| Compound | Symmetry | System | Functional | Remark | Result |
|---|---|---|---|---|---|
| GaInN2 | P3m1, trigonal | +2% (0001) biaxial strain, out-of-plane dimension fixed | GFN1-xTB (tight binding) | without LO-TO splitting | ω_max(Γ) 444 cm-1 |
| Na3Cl2I | P-3m1 | +0.8% biaxial strain in the (0001) plane | GW (G0W0 from LDA) | - | calculated Eg^dir 5.069 eV |